Simulation summary

According to DFT-r2SCAN, zinc-blende GaSb (F-43m) has a volume of 28.9 Å³/atom.

At the HSEsol level, Ni4Pd (Immm) shows a volume of 11.8 Å³/atom.

At the DFT-HSE06 level, CaIrRu (Imma, no. 74) shows a volume of 17.5 Å³/atom.

According to DFT-PBEsol, Zn2Cd2STe3 (Cmm2) has a volume of 28.5 Å³/atom.

According to DFT-r2SCAN, W$_4$IrRh$_3$Ni$_{16}$ (P-43m, no. 215) has a volume of 11.6 Å³/atom.

According to SOGGA, ordered Ge$_{0.5}$Sn$_{0.5}$Se$_{0.25}$Te$_{0.75}$ (P4mm, no. 99) has a volume of 26.8 Å³/atom.

According to EAM (force field), Ag$_7$Al$_3$ (P-1, no. 2) has a volume of 16.8 Å³/atom.

According to r²SCAN+D3(BJ), ordered WS$_{1.5}$Te$_{0.5}$ (Cm, no. 8) has a volume of 20.0 Å³/atom.

According to MACE-MPA-0 (machine-learned potential), åkermanite-type Sr$_2$CuSi$_2$O$_7$ has a volume of 14.4 Å³/atom.

At the DFT-HSE06 level, K$_2$VBr$_6$ (C2/m, no. 12) shows a volume of 32.2 Å³/atom.

At the DFT-PBEsol level, ordered Al$_{0.25}$In$_{0.75}$As (P-43m, no. 215) shows a volume of 26.8 Å³/atom.

At the DFT-PBEsol level, LiLa2NbO6 (P21/c) shows a volume of 12.7 Å³/atom.

At the PET-OMat-S (machine-learned potential) level, BaPb$_4$Te$_5$ (Immm, no. 71) shows a volume of 37.3 Å³/atom.

According to SevenNet-0 (machine-learned potential), OsGe (P2$_1$3, no. 198) has a volume of 14.8 Å³/atom.

According to MACE-MPA-0 (machine-learned potential), AuAg (Imma) has a volume of 18.0 Å³/atom.

According to MACE-MPA-0 (machine-learned potential), MnFeAu$_4$Zn$_2$ (P4/mmm, no. 123) has a volume of 16.1 Å³/atom.

At the DFT-r2SCAN level, Ru2Ni3Al2Si3 (Amm2) shows a volume of 11.8 Å³/atom.

According to DFT-PBEsol, Sr$_3$In$_3$SnGe$_2$H$_3$ (R3, no. 146) has a volume of 21.9 Å³/atom.

At the DFT-PBEsol level, PdNi$_2$Sn$_4$ (C2/m, no. 12) shows a volume of 18.4 Å³/atom.

At the SevenNet-l3i5 (machine-learned potential) level, V2CrPd (Ama2) shows a volume of 13.5 Å³/atom.

At the MACE-MPA-0 (machine-learned potential) level, Ca4AgCuN2 (Amm2) shows a volume of 20.2 Å³/atom.

At the DFT-PBEsol level, Zr4AuAg (P4/mmm) shows a volume of 20.5 Å³/atom.

At the HSEsol level, Pt$_{10}$PbGeP$_2$ (I4/mmm, no. 139) shows a volume of 15.3 Å³/atom.

At the DFT-HSE06 level, In$_2$S$_2$Se (C2/c, no. 15) shows a volume of 23.2 Å³/atom.